GaN (gallium nitride), W<sub>Ga</sub>, +1 charge state with 2 unpaired e⁻; HSE06 (partly with r2SCAN force constants) + T-matrix (remark: not checked against measurements; the defect's scattering is probably a little low; a charged defect's resonance can depend on the cell's size; leaves out scattering by the defect's spin or reorientation; from a small supercell, whose images affect the defect strongly); minimum resonant phonon-scattering frequency, sharp or broad, from the phase shifts δ(ω) 2.4 THz
solution-phase equilibrium [Pb(C<sub>2</sub>H<sub>7</sub>NO)(H<sub>2</sub>O)<sub>4</sub>]²⁺ ⇌ [Pb(C<sub>2</sub>H<sub>7</sub>NO)(OH)]⁺ + H⁺ + 3 H<sub>2</sub>O (solvent: water), ligand, in any protonation state: ethanolamine; ωB97M-V/C-PCM//B3LYP-D4 with no outer waters and a literature proton hydration energy (remark: the same calculation in ωB97M-V/SMD missed its lab check); pK_a at 25 °C 6.1